Simulation summary

Calculations on Y on Si's site in α-quartz SiO2 (space group P3221) (charge +1, spin 1, about C1 symmetry, nucleus: O with 1 Si at 1.67 Å and 1 Y at 2.38 Å, 2.84 Å from the atom with the most spin) with PBEsol on HSE06 geometries (remark: a lower, rearranged state exists) yield an isotropic part of the ¹⁷O hyperfine tensor of -12.1 MHz, an anisotropic ¹⁷O hyperfine coupling constant b (A∥ = a + 2b) of -44.7 MHz, a C_Q(¹⁷O) of -8.72 MHz and a Voronoi atomic spin population ρ of 0.600 electrons.
With HSE06 hybrid DFT, we obtain for interstitial Ni in monoclinic HfO2 (space group P21/c) (charge +3, spin 1/2, about C1 symmetry, nucleus: O with 1 Ni at 1.83 Å and 3 Hf at 2.18 to 2.28 Å, 1.83 Å from the atom with the most spin) an isotropic part of the ¹⁷O hyperfine tensor of -4.61 MHz, an anisotropic ¹⁷O hyperfine coupling constant b (A∥ = a + 2b) of 3.76 MHz, a C_Q(¹⁷O) of -6.33 MHz, an EFG asymmetry parameter η of 0.55, a Voronoi atomic spin population ρ of -0.026 electrons and a p-projected spin magnetization within the atom's PAW sphere of -0.024 electrons.